DFT results

Calculations on Cs2I3Br [Cm] with HSE06 (remark: doubtful: the cell and its end members may not have kept one structure) yield an energy of mixing from CsBr2 and CsI2 in the C2/m structure of -23.25 meV/atom.
With WC, we obtain for monoclinic CsIBr [Cm] (remark: doubtful: it includes the strain energy of another functional's geometry) an energy of mixing from CsBr2 and CsI2 in the C2/m structure of 6.514 meV/atom.